Computed values

[r²SCAN] Fe₃Sn₂Sb [#191] (remark: the magnetic order is undecided): magnetic moment = 1.32 μ_B/atom
[r²SCAN] Y₃PbN [#221]: magnetic moment = 0.00 μ_B/atom
[r2SCAN+rVV10] HgPb3 [Pm-3m]: magnetic moment = 0.00 μ_B/atom
[HSE] delafossite copper indium oxide: magnetic moment = 0.00 μ_B/atom
[r2SCAN+U] LuAc₂CoO₆ [#148]: magnetic moment = 0.00 μ_B/atom
[r²SCAN] Mo₃Ir₄Sn₈ [#164] (remark: the magnetic order is undecided): magnetic moment = 0.10 μ_B/atom
[rev-vdW-DF2] NbOBr₂ (niobium oxide dibromide) [#8]: magnetic moment = 0.00 μ_B/atom
[r²SCAN] Pd₂AgAu [#139]: magnetic moment = 0.00 μ_B/atom
[r²SCAN] Al₃Ge₅Si₂As₂ [#156]: magnetic moment = 0.00 μ_B/atom
[r²SCAN] HfOS (hafnium oxysulfide) [#198]: magnetic moment = 0.00 μ_B/atom
[r2SCAN+rVV10] Y₃Ge₃H₂ [#63]: magnetic moment = 0.00 μ_B/atom
[HSE] LiAuSe [Cmcm]: magnetic moment = 0.00 μ_B/atom
[HSE] MgZn(CN₂)₂ [#12]: magnetic moment = 0.00 μ_B/atom
[r2SCAN+rVV10] TlCa₂SbTe₄ [#15]: magnetic moment = 0.00 μ_B/atom
[r²SCAN] Sc3SbN [Pm-3m]: magnetic moment = 0.00 μ_B/atom
[r²SCAN] Mo₂H₃ [#164]: magnetic moment = 0.00 μ_B/atom